First-principles data

Task: estimate the DFT-r2SCAN result for a (010)-oriented surface of yttrium aluminum oxide Y3AlO6 (Cmc2_1, No. 36) (terminated by 2 O, with O beneath).
Answer: calculated gap at face 3.18 eV

Task: estimate the DFT-r2SCAN result for a complex of hydrogen in an interstitial position and gallium-site zinc in wurtzite GaN (P6_3mc, No. 186).
Answer: binding energy (positive if they attract) (Zn_Ga(-1) + H_i(+1) → Zn_Ga–H_i(0)) 1.32 eV

Q: What does r2SCAN with HSE06 band edges give for oxygen-site nitrogen in ScAlO3 perovskite (8d site (0.19, 0.56, 0.69)) (remark: further charges may be stable)?
A: The emission width at 300 K (electron capture at charge 0) is 0.74 eV.

Q: What does r2SCAN with HSE06 band edges give for Ba vacancy in tetragonal BaO2 (I4/mmm) (in equilibrium with the phases into which the crystal would decompose) (remark: further charges may be stable)?
A: The formation energy with Fermi level in mid gap is 0.98 eV.

Task: estimate the DFT-r2SCAN result for a complex of hydrogen in an interstitial position and oxygen-site chlorine in alpha-Al2O3.
Answer: metastable transition level above valence band (+2/+1) 5.29 eV and metastable transition level above valence band (+1/0) 3.37 eV

Task: estimate the DD-RSH-CAM result for a native silicon interstitial in Ba5Si2N6 (P2_12_12_1, No. 19).
Answer: transition level above valence band (+4/+3) 0.87 eV, transition level below conduction band (+4/+3) 1.97 eV, transition level above valence band (+1/0) 2.01 eV and transition level below conduction band (+1/0) 0.82 eV

Task: estimate the DFT-HSE06 result for a chlorine monovacancy in AlICl6 (P2_1, No. 4) (crystallographic site 2a located at 0.2, 0.04, 0.32) (remark: further charges may be stable).
Answer: transition level above valence band (+1/-1) 1.27 eV and transition level below conduction band (+1/-1) 2.15 eV

Task: estimate the DFT-r2SCAN result for a hole trapped by its own lattice distortion in 15R-ZnS (remark: no self-trapped carrier was found).
Answer: trapping energy 0.00 eV

Q: What does r2SCAN+rVV10 give for a (110)-oriented surface of ordered AgAlTe1.5Se0.5 (C2, No. 5) (Ag-terminated, with Te beneath, from the bulk band edges)?
A: The electron affinity is 3.72 eV.

Task: estimate the DFT-r2SCAN result for the (110) surface of TbCu4Ag (F-43m) (ending in 2 Cu over TbCu2Ag).
Answer: work function 4.30 eV

Task: estimate the DFT-r2SCAN result for the (001) surface of MnAl4 (Cm) (ending in 2 Al over Al).
Answer: work function 4.24 eV

Q: What does r2SCAN+rVV10 give for a (001)-oriented surface of Cs2ReO3Cl3 (Pnma, No. 62) (CsOCl2-terminated, with Cs beneath)?
A: The outer atoms move out from slab middle (Cl) is -0.13 Å, the outer atoms move out from slab middle (O) is 0.14 Å and the outer atoms move out from slab middle (Cs) is -0.06 Å.

Q: What does DFT-HSE06 give for the (10-17) surface of LaAgTeS (R-3m) (ending in Ag over La, from the bulk band edges)?
A: The electron affinity is 2.51 eV.

Task: estimate the DFT-HSE06 result for the (010) surface of CoCrF5 (Immm) (ending in F over CoCrF3, from the bulk band edges).
Answer: electron affinity 3.16 eV

Task: estimate the r2SCAN+rVV10 result for a (001)-oriented surface of C26H20N4O18Tb2 (P-1, No. 2) (terminated by O (out of HO), with HN (out of H2N), H (out of H2N), C, C, H (out of HO) and C beneath).
Answer: surface energy 0.31 J/m2

Task: estimate the DFT-r2SCAN result for a (001)-oriented surface of titanium iron silicide Ti2FeSi2 (C2/m, No. 12) (Ti-terminated, with Si beneath).
Answer: surface energy 2.25 J/m2